Computed values

When Sc2W2BC2 in P1 (-1.6% biaxial strain in the (001) plane) is calculated with DFT-PBEsol, the calculated bandgap is 0.0 eV. We ran HSE06+D3(BJ) on ordered ZrSe1.25S0.75 in Pm and found that its calculated bandgap is 0.8 eV.